With r2SCAN, we obtain for ZnMg3C4N8 (space group R-3m) (remark: doubtful) a directionally averaged hole effective mass (harmonic mean) of 0.923 m₀.

With LDA, we obtain for AgRbS3 (space group C2/c) a directionally averaged hole effective mass (harmonic mean) of 2.154 m₀.